InGaZnO4 with an amorphous structure, O atom (neighbours Ga at 1.82 Å (which has 4 O), Zn at 1.90 Å (4 O), Zn at 1.92 Å (3 O); 2.51 Å from the defect) at an O vacancy holding two H (charge +1; as two H on metals; the missing O was bonded to 3 In and 1 Zn; nearest metals Zn at 1.7 Å, In at 2.3 Å, In at 2.3 Å, In at 2.5 Å and Zn at 3.0 Å) by HSE06 on r2SCAN geometries (remark: a learned potential made the glass; the structure isn't a minimum in HSE06; this form is never the stable one in HSE06) → s-orbital spin population in the atom's PAW sphere 0.004 electrons, p-projected spin density integrated over the atomic PAW sphere 0.047 electrons
Ga2O3 with an amorphous structure, O atom (neighbours Ga at 1.85 Å (which has 4 O), Ga at 1.89 Å (5 O), Ga at 1.91 Å (3 O); 3.06 Å from the defect) at an O vacancy (charge +1; the missing O was bonded to 3 Ga; nearest metals Ga at 1.8 Å, Ga at 2.1 Å, Ga at 3.0 Å, Ga at 3.2 Å and Ga at 3.3 Å) by LAK on r2SCAN geometries (remark: a learned potential made the glass; this form is never the stable one in HSE06) → s-orbital spin population in the atom's PAW sphere 0.007 electrons, p-projected spin density integrated over the atomic PAW sphere 0.071 electrons
amorphous In-Ga-Zn oxide (In:Ga:Zn = 1:1:2), O atom (neighbours Ga at 1.81 Å (which has 3 O), Zn at 1.94 Å (4 O), Zn at 1.96 Å (4 O); 3.23 Å from the defect) at an O vacancy (charge +1; the missing O was bonded to 1 In, 1 Ga and 2 Zn; nearest metals Ga at 1.9 Å, Zn at 1.9 Å, In at 2.1 Å, Zn at 2.4 Å and In at 3.3 Å) by LAK on r2SCAN geometries (remark: a learned potential made the glass; it may ionize in a larger cell; this form is never the stable one in HSE06) → s-orbital spin population in the atom's PAW sphere 0.003 electrons, p-projected spin density integrated over the atomic PAW sphere 0.065 electrons
amorphous Ga-Zn oxide (Ga:Zn = 1:5), Zn atom (neighbours O at 1.94, 1.94 and 2.00 Å; nearest metal Ga at 2.96 Å; 1.93 Å from the defect) at an O vacancy (charge +1; the missing O was bonded to 1 Ga and 2 Zn; nearest metals Ga at 1.8 Å, Zn at 1.9 Å, Zn at 2.6 Å, Zn at 2.8 Å and Zn at 2.9 Å) by LAK on r2SCAN geometries (remark: a learned potential made the glass; this form is never the stable one in HSE06) → s-orbital spin population in the atom's PAW sphere 0.015 electrons, p-projected spin density integrated over the atomic PAW sphere 0.029 electrons, d-projected spin population within the atomic PAW sphere 0.015 electrons
amorphous oxide with a metal composition of In:Ga:Zn = 1:3:2, O atom (neighbours Ga at 1.86 Å (which has 4 O), Zn at 1.94 Å (4 O), Zn at 1.94 Å (4 O), In at 2.40 Å (4 O); 3.21 Å from the defect) at an O vacancy holding one H (charge 0; as H on metal; the missing O was bonded to 2 In and 1 Ga; nearest metals In at 1.7 Å, In at 2.0 Å, Ga at 2.2 Å, Zn at 3.4 Å and Zn at 3.5 Å) by LAK on r2SCAN geometries (remark: a learned potential made the glass; this form is never the stable one in HSE06) → s-orbital spin population in the atom's PAW sphere 0.007 electrons, p-projected spin density integrated over the atomic PAW sphere 0.054 electrons
amorphous oxide with a metal composition of In:Ga:Zn = 1:3:6, O atom (neighbours Ga at 1.92 Å (which has 4 O), Zn at 1.96 Å (4 O), In at 2.09 Å (5 O); 1.95 Å from the defect) at an O vacancy (charge +1; the missing O was bonded to 1 In, 2 Ga and 1 Zn; nearest metals Ga at 1.7 Å, Zn at 1.9 Å, In at 2.5 Å, Ga at 2.7 Å and Ga at 3.0 Å) by LAK on r2SCAN geometries (remark: a learned potential made the glass; it may ionize in a larger cell; this form is never the stable one in HSE06) → s-orbital spin population in the atom's PAW sphere 0.011 electrons, p-projected spin density integrated over the atomic PAW sphere 0.036 electrons
amorphous oxide of In and Zn in the atomic ratio 1:3, H atom (neighbours Zn at 1.61 Å (which has 3 O), Zn at 1.76 Å (4 O); nearest O at 2.67 and 2.73 Å; H at 1.84 Å) at an O vacancy holding two H (charge +1; as two H on metals; the missing O was bonded to 2 In and 2 Zn; nearest metals Zn at 1.8 Å, Zn at 2.4 Å, In at 2.5 Å, In at 2.6 Å and Zn at 2.7 Å) by LAK on r2SCAN geometries (remark: a learned potential made the glass; the structure isn't a minimum in HSE06; this form is never the stable one in HSE06) → s-orbital spin population in the atom's PAW sphere 0.044 electrons
amorphous Ga-Zn oxide (Ga:Zn = 1:1), Ga atom (neighbours O at 1.84, 1.84, 1.85 and 1.87 Å; nearest metal Ga at 3.18 Å; 3.1 Å from the defect) at interstitial H (charge 0; as H on metal; nearest metals Zn at 1.7 Å, Zn at 2.0 Å, Ga at 3.0 Å, Ga at 3.1 Å and Ga at 3.1 Å) by r²SCAN (remark: a learned potential made the glass; this form is never the stable one in HSE06) → s-orbital spin population in the atom's PAW sphere -0.001 electrons, p-projected spin density integrated over the atomic PAW sphere 0.000 electrons, d-projected spin population within the atomic PAW sphere 0.001 electrons
amorphous oxide of Ga and Zn in the atomic ratio 1:2, Zn atom (neighbours O at 1.94, 1.96, 1.98, 2.11 and 2.44 Å; nearest metal Zn at 2.69 Å; 4.85 Å from the defect) at an O vacancy (charge +1; the missing O was bonded to 1 Ga and 2 Zn; nearest metals Zn at 1.4 Å, Ga at 1.8 Å, Zn at 3.0 Å, Zn at 3.3 Å and Ga at 3.4 Å) by HSE06 on r2SCAN geometries (remark: a learned potential made the glass; this form is never the stable one in HSE06) → s-orbital spin population in the atom's PAW sphere 0.003 electrons, p-projected spin density integrated over the atomic PAW sphere 0.002 electrons, d-projected spin population within the atomic PAW sphere 0.002 electrons
amorphous oxide with a metal composition of In:Ga:Zn = 10:1:1, O atom (neighbours Zn at 2.10 Å (which has 5 O), In at 2.10 Å (5 O), In at 2.20 Å (5 O), In at 2.27 Å (6 O); 2.49 Å from the defect) at interstitial H (charge 0; as H on metal; nearest metals Zn at 1.8 Å, In at 2.4 Å, Ga at 2.7 Å, In at 3.0 Å and Ga at 3.1 Å) by LAK on r2SCAN geometries (remark: a learned potential made the glass; this form is never the stable one in HSE06) → s-orbital spin population in the atom's PAW sphere 0.002 electrons, p-projected spin density integrated over the atomic PAW sphere 0.065 electrons